First-principles data

Calculations on Va_O× in Sr2Cu2O5 in Pbam (O-rich environment, lattice site 4h, frac. coords 0.01 0.73 0.5) with r2SCAN yield a formation energy before geometry optimization of 1.36 eV.
With r2SCAN, we obtain for Va_P× in TmNi2P2 in I4/mmm (under phosphorus-rich conditions) a formation energy before geometry optimization of 2.75 eV and a change in total magnetic moment excluding 4f moments of 0.0 μ_B.
With r2SCAN, we obtain for Va_Li× in antifluorite lithia (under lithium-rich conditions) a formation energy before geometry optimization of 4.84 eV.
With r2SCAN, we obtain for a neutral Mg vacancy in MgRu2O6 in P42/mnm (Mg-rich) a formation energy before geometry optimization of 8.24 eV and a net moment change of 0.0 μ_B.
Calculations on Va_N× in lanthanum tantalum oxynitride in Fmmm (8g site at (0.19, 0, 0), under N-rich conditions) with r2SCAN (remark: Another defect let the crystal relax to a form that is 4 meV per atom lower, so the crystal is unstable at 0 K, and these numbers are for the undistorted form) yield a formation energy before geometry optimization of 3.43 eV and a net moment change of 1 μ_B.
Calculations on Va_Ge× in Hf3Ge in P4_2/n (under germanium-rich conditions) with r2SCAN yield a formation energy before geometry optimization of 4.22 eV.
Calculations on a neutral Co vacancy in MnCoP in Pnma (Co-rich) with r2SCAN yield a formation energy before geometry optimization of 1.40 eV and a net moment change of -0.3 μ_B.
With r2SCAN, we obtain for Va_F× in AgCuF3 in P-1 (2i site at (0.19, 0.27, 0.96), F-rich conditions) a formation energy before geometry optimization of 3.96 eV and a net moment change of 1 μ_B.